Simulation summary

* barium niobium oxide (Ba6Nb2O11) (P1, triclinic): DFT (r2SCAN) highest LO frequency of the IR-active modes 756 1/cm